Calculated properties

At the PBEsol on r²SCAN geometries level, amorphous Zr41Si11N48 with one Zr atom replaced by Ir (mean over sites) (remark: not checked against measurements; a learned potential made the glass; some hops don't start from their lowest state; only 1 site gave a value; sites were chosen for an easy hop of the host's atom) shows an E_bind to an adjacent Zr vacancy (> 0 for attraction) of -1.17 eV and a vacancy-mechanism activation energy referenced to Zr self-diffusion, ΔEm − Eb with Eb positive for attraction of -1.38 eV.